| Formula | Symmetry | Method | Remark | Result |
|---|---|---|---|---|
| Ir2NbAl(102) | P4/mmm, No. 123 | RPBE | - | ΔE_ads(CO) at the RPBE level -1.916 eV |
| Ta2Be3 | Cmcm | RPBE | −2.94 eV and −2.39 eV on other faces | ΔE_ads(CO) at the RPBE level -2.08 eV |
| CuIn(210) | Pnma, No. 62 | RPBE | relaxed again to a volume 9% larger than its try's | ΔE_ads(CO) at the RPBE level -0.35 eV; ΔE_ads(COOH) at the RPBE level 0.05 eV; ΔE_CO* − ΔE_COOH* calculated with RPBE -0.40 eV |
| SrRh2Ge2(001) | I4/mmm, No. 139 | RPBE | - | ΔE_ads(CO) at the RPBE level -0.525 eV |